Calculated properties

With PET-OMat-S (machine-learned potential), we obtain for Cd₃HgZn₂S₆ (Cm) (+1.2% uniaxial strain along [100]) a volume of 24.3 Å³/atom.
With DFT-PBEsol, we obtain for ZrSiC2 (P3m1) a lowest optical phonon at the zone centre (negative if imaginary) of 19.12 cm⁻¹.
With PET-OMat-S (machine-learned potential), we obtain for AuCu₄In₃ (P6̄m2) a volume of 18.2 Å³/atom.
Calculations on Ti₃ReTe₈ (P6̄m2) (at 0.5 GPa) with DFT-r2SCAN yield a density of states within about 0.4 eV of the Fermi level of 0.458 states/eV per atom.
With DFT-PBEsol, we obtain for ordered Sc₀.₅Ga₀.₅N (R3̄m) a static dielectric constant of 46.1.
With DFT-PBEsol, we obtain for H₄MnO₂Cl₂ (C2/m) (remark: not the ground state) a bulk modulus of 20 GPa.
With DFT-PBE, we obtain for Sc₄V₃As₃ (P6₃mc) a volume of 18.5 Å³/atom.
With DFT-PBE, we obtain for white tin (elemental tin) (+1% biaxial strain in the (001) plane) a strain normal to the (001) plane of -0.679 %.